First-principles data

r²SCAN+SOC run on Nb2VNi intermetallic (space group #40) finished: mean density of states in a window of roughly ±0.2 eV centred on E_F = 1.283 states/eV per atom
r2SCAN run on PtPdGeSi (space group #6), under uniaxial strain of +2% in the [001] direction, other dimensions fixed finished: mean density of states in a window of roughly ±0.2 eV centred on E_F = 0.262 states/eV per atom, strain energy per atom = 4.382 meV per atom, uniaxial stress (+ tensile, − compressive) = 4.401 GPa
vdW-DF-C09 run on cadmium rhodium chloride (CdRhCl6) (space group #148) finished: mean density of states in a window of roughly ±0.2 eV centred on E_F = 0.651 states/eV per atom
r2SCAN run on titanium zirconium vanadium telluride (TiZrVTe6) (space group #8), +1.6% equibiaxial strain in (001), other strain components zero finished: mean density of states in a window of roughly ±0.2 eV centred on E_F = 0.355 states/eV per atom, spin polarisation of the electronic states near the Fermi level = 40.33 %, largest local spin magnetic moment μ_spin = 1.901 Bohr magnetons
PBEsol run on AuGeSb (space group #216), uniaxially strained by +3% along [110] finished: mean density of states in a window of roughly ±0.2 eV centred on E_F = 0.281 states/eV per atom, mean Fermi velocity ⟨v_F⟩ = 7.629 10⁵ m/s, strain energy per atom = 2.721 meV per atom, uniaxial stress (+ tensile, − compressive) = 1.367 GPa
rev-vdW-DF2 run on MoOBr2 (space group C2/m), +3.6% biaxial strain in the (100) plane finished: mean density of states in a window of roughly ±0.2 eV centred on E_F = 0.442 states/eV per atom, strain energy per atom = 40.94 meV per atom, half-trace of the in-plane stress tensor (compression negative) = 7.952 GPa
PBEsol+SOC run on Co4Ni4N (space group I4/mmm) finished: mean density of states in a window of roughly ±0.2 eV centred on E_F = 1.423 states/eV per atom, largest local spin magnetic moment μ_spin = 1.228 Bohr magnetons, maximum on-site orbital magnetic moment (absolute value) = 0.063 Bohr magnetons
WC+SOC run on Pd2In3 intermetallic (space group #164), +2.4% equibiaxial strain in (0001), other strain components zero finished: mean density of states in a window of roughly ±0.2 eV centred on E_F = 0.328 states/eV per atom
r²SCAN+rVV10 run on Sr2Ni2As2N (space group C2/m), +2% uniaxial strain along [001] finished: mean density of states in a window of roughly ±0.2 eV centred on E_F = 0.589 states/eV per atom
r2SCAN run on UCoSn5 intermetallic (space group #123) finished: mean density of states in a window of roughly ±0.2 eV centred on E_F = 0.730 states/eV per atom, spin polarisation of the electronic states near the Fermi level = 40.25 %, largest local spin magnetic moment μ_spin = 2.489 Bohr magnetons
r2SCAN run on Ta6PdGa intermetallic (space group #200) finished: mean density of states in a window of roughly ±0.2 eV centred on E_F = 1.349 states/eV per atom
r2SCAN run on Ru2RhNi2Ga5 intermetallic (space group #166), uniaxially strained by +1% along [0001] finished: mean density of states in a window of roughly ±0.2 eV centred on E_F = 0.388 states/eV per atom, strain energy per atom = 0.839 meV per atom, uniaxial stress (+ tensile, − compressive) = 2.182 GPa
r2SCAN run on Ti2Pt3Ni3 intermetallic (space group #47), uniaxially strained by +0.5% along [010] (remark: doubtful: the average over energy may be far from the value at the Fermi level itself, and can even change the other way) finished: mean density of states in a window of roughly ±0.2 eV centred on E_F = 0.296 states/eV per atom
rVV10 run on HfTaSeTe3 (space group #6), (001)-plane biaxial strain: -1% finished: mean density of states in a window of roughly ±0.2 eV centred on E_F = 0.492 states/eV per atom, strain energy per atom = 1.751 meV per atom, half-trace of the in-plane stress tensor (compression negative) = -1.040 GPa
r2SCAN run on Pd2CuSn intermetallic (space group #123), pressure: 4 GPa finished: mean density of states in a window of roughly ±0.2 eV centred on E_F = 0.380 states/eV per atom, mean Fermi velocity ⟨v_F⟩ = 7.228 10⁵ m/s
rMS-RPBEl run on W2Pt4Ni3 intermetallic (space group #12) finished: mean density of states in a window of roughly ±0.2 eV centred on E_F = 0.463 states/eV per atom
r2SCAN run on AgCuPS4 (space group I-4), +1.5% biaxial strain in the (001) plane, other dimensions held (remark: doubtful: the average over energy may be far from the value at the Fermi level itself, and can even change the other way) finished: mean density of states in a window of roughly ±0.2 eV centred on E_F = 0.638 states/eV per atom
GFN1-xTB (tight binding) run on simple cubic elemental silicon finished: mean density of states in a window of roughly ±0.2 eV centred on E_F = 0.636 states/eV per atom, mean Fermi velocity ⟨v_F⟩ = 8.112 10⁵ m/s
PBEsol run on Mn3Ru3Pt2Ni2 intermetallic (space group #99) (remark: not the ground state) finished: mean density of states in a window of roughly ±0.2 eV centred on E_F = 1.156 states/eV per atom, spin polarisation of the electronic states near the Fermi level = -1.32 %, largest local spin magnetic moment μ_spin = 3.374 Bohr magnetons
r2SCAN run on ordered Ba3Mg0.5Hg0.5 (space group #139) finished: mean density of states in a window of roughly ±0.2 eV centred on E_F = 1.253 states/eV per atom, shear modulus (VRH average) = 7.67 GPa, VRH Young's modulus = 18.82 GPa, C11 = 21.99 GPa, C12 = 7.77 GPa, C13 = 6.96 GPa
r2SCAN run on gamma′-TiCo3, (110)-plane biaxial strain: -1.5% (remark: doubtful) finished: mean density of states in a window of roughly ±0.2 eV centred on E_F = 0.824 states/eV per atom, mean Fermi velocity ⟨v_F⟩ = 2.846 10⁵ m/s, spin polarisation of the electronic states near the Fermi level = -91.78 %, largest local spin magnetic moment μ_spin = 1.310 Bohr magnetons, strain energy per atom = 6.739 meV per atom, half-trace of the in-plane stress tensor (compression negative) = -6.003 GPa
PBEsol run on NiRu intermetallic (space group #221) finished: mean density of states in a window of roughly ±0.2 eV centred on E_F = 1.155 states/eV per atom, mean Fermi velocity ⟨v_F⟩ = 4.197 10⁵ m/s
LDA run on CaMgZnSi2 (space group I-4m2), on the lattice of CaAgZnSi2 finished: mean density of states in a window of roughly ±0.2 eV centred on E_F = 0.318 states/eV per atom
AM05 run on gold vanadium sulfide (AuVS2) (space group #166) finished: mean density of states in a window of roughly ±0.2 eV centred on E_F = 0.507 states/eV per atom, mean Fermi velocity ⟨v_F⟩ = 3.408 10⁵ m/s